First-principles data

Within HSE, the Ag_Ti defect in cubic strontium titanate (Pm3̄m) is found to have a d_min(Ag–O), q = +1 of 1.97 Å, an off-center distance of the Ag dopant, charge state +1 of 0.00 Å, a d_min(Ag–O), q = -1 of 2.07 Å, an off-center distance of the Ag dopant, charge state -1 of 0.00 Å, a d_min(Ag–O), q = -2 of 2.09 Å and an off-center distance of the Ag dopant, charge state -2 of 0.00 Å.